At the HSE06 level, the (010) facet of SnGe3Se3Te (Cm) (10.1 Å film) shows a computed Eg^dir of 1.418 eV.
According to LDA, a two-dimensional (2D) nanosheet of hafnium zirconium platinum selenide HfZrPtSe6 (Cm) (1 layer) has a computed Eg^dir of 0.517 eV.